Calculated properties

According to HSE06, a substitutional indium atom (InSi) in diamond cubic silicon (Fd-3m) (charge 0, spin 1/2, about Cs symmetry, nucleus: Si with 3 Si at 2.33 to 2.35 Å and 1 In at 2.53 Å, 4.13 Å from the atom with the most spin, mean of 2 alike) (remark: the cell is far too small for this state) has a net spin on the atom (in its Voronoi cell) of 0.026 electrons, a net p spin on the atom (in its PAW sphere) of 0.011 electrons and a net d spin on the atom (in its PAW sphere) of 0.001 electrons.